First-principles data

PET-MAD-S 1.6 (machine-learned potential) predicts that tetragonal BiGa2P [#122] has a V/N of 25.4 Å³/atom. PET-OMat-S+D3(BJ) (machine-learned potential) predicts that trigonal Al3As2Sb [#156] (remark: without LO-TO splitting) has a maximum zone-center phonon frequency (no LO-TO splitting) of 370 1/cm. PET-MAD-S 1.6 (machine-learned potential) predicts that tetragonal AgBaLa2 [#99] (remark: without LO-TO splitting) has a maximum zone-center phonon frequency (no LO-TO splitting) of 100 1/cm. LDA (VWN) gives hexagonal CGeTaZr [#187] a density of states N(E) averaged over approximately EF ± 0.2 eV of 0.534 states/eV per atom.